Simulation summary

With HSE06 hybrid DFT, we obtain for the Ca(Ga)–Fe(Ga) pair in GaN (gallium(III) nitride) (charge 0, spin 2, about Cs symmetry, nucleus: Ga with 4 N at 1.92 to 1.96 Å, 3.25 Å from the atom with the most spin, mean of 2 alike) (remark: the isotropic part lacks core polarization) a principal ⁶⁹Ga hyperfine value (smallest in size) of 15.3 MHz, a principal ⁶⁹Ga hyperfine value (middle in size) of 15.8 MHz and a principal ⁶⁹Ga hyperfine value (largest in size) of 22.0 MHz. With HSE06 hybrid DFT, we obtain for the Li(Ga)–V(O) pair in β-gallia (charge +1, spin 1/2, on the Ga site with 4 O at a mean 1.84 Å and the O site with 3 Ga at a mean 1.91 Å, about C1 symmetry, nucleus: Ga with 4 O at 1.83 to 1.86 Å, 3.34 Å from the atom with the most spin) (remark: the isotropic part lacks core polarization) a principal ⁶⁹Ga hyperfine value (smallest in size) of -15.6 MHz, a principal ⁶⁹Ga hyperfine value (middle in size) of -16.8 MHz and a principal ⁶⁹Ga hyperfine value (largest in size) of -17.2 MHz.